Compound  Symmetry  Case  Theory  Remark  Result
Pt-Cu-Ag-Ga compound Pt₄CuAgGa₂  Cmmm, no. 65  -  rev-vdW-DF2  -  E_f -0.37 eV/atom
ZnAt2  P42/nmc  -  PET-MAD-S 1.6+D3(BJ) (machine-learned potential)  without LO-TO splitting  highest-frequency Γ mode without LO–TO splitting 228 cm^-1
Sr-Ru-Zn compound SrRuZn  P6̄m2, no. 187  -  HSEsol  doubtful: it relaxed to a cell whose proportions differ from the given one's by over 8%  density of states within about 0.2 eV of the Fermi energy 0.524 states/eV per atom; mean magnitude of the group velocity on the Fermi surface 5.249 10⁵ m/s
TaSbAs  P1  -  LDA  -  density of states within about 0.4 eV of the Fermi energy 0.160 states/eV per atom
Sb₃GaSe₃STe₂  Cm, no. 8  -  r²SCAN+D3(BJ)  doubtful  ε_s 53.3
sodium thallium indium iodide Na₂TlInI₄  P2/m, no. 10  -  MACE-MPA-0 (machine-learned potential)  -  E_f -1.04 eV/atom
lanthanum rhodium arsenide LaRhAs  I4₁md, no. 109  -1.5% (001) biaxial strain  rVV10  -  computed band gap 0.00 eV
KTlSeS  Ima2, no. 46  uniaxial strain ∥ [010]: +2.25%  GGA-PBEsol  without LO-TO splitting  highest-frequency Γ mode without LO–TO splitting 267 cm^-1
scandium hafnium nitride Sc₂HfN₂  Immm, no. 71  -  GGA-PBEsol  -  volume per atom 13.6 Å3/atom
La-In compound LaIn  Imma, no. 74  -  AM05  -  volume per atom 28.9 Å3/atom
YSH  P6̄m2, no. 187  -1.6% (112̄0) biaxial strain  AM05  -  energy relative to the unstrained structure 5.458 meV atom⁻¹; average in-plane stress (tensile positive) -3.804 GPa
RbCa2Cl5  Immm  -  r²SCAN  -  distance from rubidium to the furthest atom in its first coordination sphere 3.557 Å
Sr₂TaNO₃  Cmcm, no. 63  -3.6% (010) biaxial strain  r²SCAN  without LO-TO splitting  highest-frequency Γ mode without LO–TO splitting 1023 cm^-1
La₃SbAs₂  Immm, no. 71  -  HSE06  -  computed band gap 0.00 eV
MoSbAs  C2/m, no. 12  -  PET-MAD-S 1.6 (machine-learned potential)  -  E_f -0.04 eV/atom
NbMo5PtCu  Pmm2  -  r²SCAN  -  density of states within about 0.2 eV of the Fermi energy 1.017 states/eV per atom